Simulation summary

boundary diffusion of H in hcp Ru along the (10$\bar{1}$1)[1$\bar{2}$10] symmetric tilt boundary / r2SCAN (remark: this method missed its lab check) / segregation energy from its most stable site in bulk Ru (negative if bound): -0.06 eV